Within MACE-MPA-0 (machine-learned potential), hexagonal Hf4GaGeC2 (No. 187) is found to have a c44 of 101.6 GPa, a Poisson's ratio (Hill) of 0.253, an isotropic aggregate V_P of 4.822 km/s, a transverse sound velocity v_t of the polycrystalline aggregate of 2.774 km/s and a Θ_D (elastic) of 362.9 K.
rhombohedral Co2AgGe4 (No. 166) was studied in PET-OMat-S (machine-learned potential), where its bulk modulus K equals 104 GPa.
tetragonal MgPt6Ga (No. 123) was studied in AM05, where its D(E) averaged from about 0.2 eV below to about 0.2 eV above E_F equals 0.678 states/eV per atom.
tetragonal PbHg2ZnTe4 (No. 115) was studied in MGGAC, where its electron band mass equals 0.21 m_e.